crystal  system  theory  remark  log10 of the net rate per site in s⁻¹, ignoring competing reactions (150 °C)  log10 of the net rate per site in s⁻¹, ignoring competing reactions (250 °C)  log10 of the net rate per site in s⁻¹, ignoring competing reactions (350 °C)
a-HfO2 with an OH site density of 6.7 sites/nm²  reaction O-H* + Hf(MeCp)2Me(OMe) → O-Hf(MeCp)2(OMe)* + CH4 (Hf(MeCp)2Me(OMe) = methoxo(methyl)bis(methylcyclopentadienyl)hafnium) at a full inhibitor layer of ethanol (bound by EtOH + OH* → C2H5O* + H2O; 5.9 per nm²), less one molecule per cell,, at a gas pressure of 10 Pa, in a 1.19 nm² simulation cell  transition-state theory on rev-vdW-DF2//r2SCAN+rVV10  not checked against measurements; a spectator ligand has slipped on or left its metal; one patch of a glass that a learned potential made; with estimated vibrations  -25.9  -21.9  -19.2